Computed values

[GGA-PBEsol] MgZr [P4/nmm]: bulk resistivity at room temperature = 21.5 μΩ-cm